| Crystal | Space group | Theory | Result |
|---|---|---|---|
| byströmite (MgSb2O6) | - | r²SCAN | high-frequency relative permittivity 3.81 |
| Sr2NF | I41/amd, #141 | r²SCAN | high-frequency relative permittivity 4.54; lowest optical phonon frequency at Γ 99 1/cm; maximum phonon frequency ω_max at Γ (with NAC) 494 1/cm; mean polar phonon frequency 159 1/cm |